zinc blende aluminum arsenide [F-43m, cubic], complex formed by a H interstitial and a H interstitial, in the q = 0 charge state | r²SCAN | Bader charge of Al (mean over 4 atoms 2.5 Å from the defect's centre): 1.99 e | Bader charge of As (mean over 2 atoms 2.8 Å from the defect's centre): -1.96 e | Bader charge of As (mean over 4 atoms 2.9 Å from the defect's centre): -1.97 e | Bader charge of Al (mean over 4 atoms 4.7 Å from the defect's centre): 1.99 e
wurtzite aluminum nitride [P63mc, hexagonal], complex formed by a S-for-N substitution and a Si-for-Al substitution, in the q = 0 charge state | r²SCAN | Bader charge of Al (one atom 5.9 Å from the defect's centre): 2.40 e
bare cubic TaN(100), distorted, Al atom (bonded to O and 2 C, and to N of the surface) of intact adsorbed AlMe2(OiPr), coverage 0.65 per nm² | r²SCAN on r²SCAN+rVV10 geometries (remark: the thin slab distorts; the surface is metastable, as it has a lower form) | Bader charge of Al (ground state): 2.36 e | Bader charge of Al (with the core hole, counting its charge): 2.53 e | adsorbate's gain of Bader electrons with the core hole (which overstates the charge transfer): 0.47
non-crystalline Si3N4 with 4.3 F and 4.3 NH terminations per nm², Al atom (bonded to 2 C and Cl, and to N of the surface) of intact adsorbed AlMe2Cl, surface coverage 0.86 nm⁻² | r²SCAN on r²SCAN+rVV10 geometries (remark: one small patch, and a learned potential made the glass; the surface is metastable, as it has a lower form) | Bader charge of Al (ground state): 2.32 e | Bader charge of Al (with the core hole, counting its charge): 2.43 e | adsorbate's gain of Bader electrons with the core hole (which overstates the charge transfer): 0.18
amorphous HfO2 surface at a coverage of 6.7 OH per nm², Al atom (in AlCl2; bonded to 2 Cl, and to 2 O of the surface) of the adsorbed product of the step O-H* + AlCl3 → O-AlCl2* + HCl, surface coverage 0.84 nm⁻² | r²SCAN on r²SCAN+rVV10 geometries (remark: one small patch, and a learned potential made the glass; the product may have lower forms) | Bader charge of Al (ground state): 2.44 e | Bader charge of Al (with the core hole, counting its charge): 2.76 e | adsorbate's gain of Bader electrons with the core hole (which overstates the charge transfer): 0.29
anatase titanium dioxide, complex formed by an Al-for-Ti substitution and an Y-for-Ti substitution, charge 0, atom: Al with 6 O at 1.80 to 2.02 Å, part of the defect | r²SCAN | Bader charge of Al (ground state): 2.52 e
an extra Al atom in amorphous GeSe, charge +2, mean over cells | r²SCAN (remark: a learned potential made the glass; charge or spin leaves the guest in some cells) | Bader charge of Al (at the transition state of migration): 2.13 e | net spin moment (at the transition state of migration): 1 μB | distance from Al to its nearest atom (at the transition state of migration): 2.32 Å | strain energy of the glass (at the transition state of migration): 2.96 eV
alpha-alumina, complex formed by a Ge-for-Al substitution and an Y-for-Al substitution, in the q = -1 charge state | r²SCAN | Bader charge of Al (one atom 4.1 Å from the defect's centre): 2.52 e
hydroxylated hexagonal La2O3(0001) with a surface OH concentration of 10.0 × 10¹⁴ cm⁻², Al atom (in AlClHO; bonded to O and Cl, and to 2 O of the surface) of the adsorbed product of the step O-AlMeCl* + H2O → O-AlCl(OH)* + CH4 (earlier: AlMe2Cl monomer binds at O-H and loses Me as CH4), surface coverage 0.83 nm⁻² | r²SCAN on r²SCAN+rVV10 geometries (remark: one of several forms of this termination; the surface is metastable, as it has a lower form; the product may have lower forms; a little less sure, as it converged slowly) | Bader charge of Al (with the core hole, counting its charge): 2.84 e | adsorbate's gain of Bader electrons with the core hole (which overstates the charge transfer): 0.32
TiAl3 [I4/mmm], D022 structure | r²SCAN | Bader charge of Al (on the site beside 8 Al and 4 Ti): -0.30 e